Simulation summary

DFT-HSE06 gives the hafnium–hydrogen complex (Hf$_\text{La}$–H$_\text{i}$) in A-lanthanum sesquioxide (in its lowest form at each charge) (remark: not checked against measurements) a (+2/0) charge transition level above the VBM at -1.5% hydrostatic volume change of 3.341 eV, a (+2/0) charge transition level above the VBM at +1.5% hydrostatic volume change of 3.360 eV, an ε(+2/0) − E$_{VBM}$ at -2% biaxial (001) strain of 3.284 eV, an ε(+2/0) − E$_{VBM}$ at +2% biaxial (001) strain of 3.305 eV, a CTL (+2/0) from the valence band edge at -1% strain, [100] uniaxial loading, most favourable orientation of 3.318 eV and a CTL (+2/0) from the valence band edge at +1% strain, [100] uniaxial loading, most favourable orientation of 3.343 eV.
DFT-HSE06 predicts that the gold–lithium complex (Au$_\text{Si}$–Li$_\text{i}$) in diamond cubic elemental silicon (in its lowest form at each charge) (remark: the spin is unsure) has a (+1/0) charge transition level above the VBM at -1.5% hydrostatic volume change of 0.254 eV, a (+1/0) charge transition level above the VBM at +1.5% hydrostatic volume change of 0.271 eV, a thermodynamic transition level +1/0 above the valence band edge for -2% biaxial strain on (001), in the most stable defect orientation of 0.051 eV, a thermodynamic transition level +1/0 above the valence band edge for +2% biaxial strain on (001), in the most stable defect orientation of 0.050 eV, a CTL (+1/0) from the valence band edge at -1% strain, [110] uniaxial loading, most favourable orientation of 0.157 eV and a CTL (+1/0) from the valence band edge at +1% strain, [110] uniaxial loading, most favourable orientation of 0.174 eV.
DFT-HSE06 gives the hafnium–titanium complex (Hf$_\text{Al}$–Ti$_\text{Al}$) in 2H-aluminium nitride (in its lowest form at each charge) (remark: the spin is unsure; not checked against measurements) a (0/-1) charge transition level above the VBM at -1.5% hydrostatic volume change of 5.059 eV, a (0/-1) charge transition level above the VBM at +1.5% hydrostatic volume change of 4.971 eV, an ε(0/-1) − E$_{VBM}$ at -2% biaxial (001) strain of 5.201 eV, an ε(0/-1) − E$_{VBM}$ at +2% biaxial (001) strain of 4.789 eV, a CTL (0/-1) from the valence band edge at -1% strain, [100] uniaxial loading, most favourable orientation of 5.060 eV and a CTL (0/-1) from the valence band edge at +1% strain, [100] uniaxial loading, most favourable orientation of 4.979 eV.
DFT-HSE06 gives the titanium–hydrogen complex (Ti$_\text{Hf}$–H$_\text{i}$) in ferroelectric orthorhombic hafnium(IV) oxide (in its lowest form at each charge) (remark: the supercell may bias an open shell's anisotropy; not checked against measurements) a (0/-2) charge transition level above the VBM at -1.5% hydrostatic volume change of 4.363 eV, a (0/-2) charge transition level above the VBM at +1.5% hydrostatic volume change of 4.295 eV, an ε(0/-2) − E$_{VBM}$ at -2% biaxial (001) strain of 4.329 eV, an ε(0/-2) − E$_{VBM}$ at +2% biaxial (001) strain of 4.291 eV, a thermodynamic transition level ε(0/-2) relative to the valence band maximum, uniaxial stress along [100] giving -1% strain of 4.301 eV and a thermodynamic transition level ε(0/-2) relative to the valence band maximum, uniaxial stress along [100] giving +1% strain of 4.347 eV.